Crystal	Space group	Functional	Remark	E_mix (ref. Mg₄NbO₅ and Mg₄NbS₅, both I4/m) [meV/atom]
Mg4NbS3O2	Cm	r²SCAN	doubtful: the cell and its end members may not have kept one structure	150.2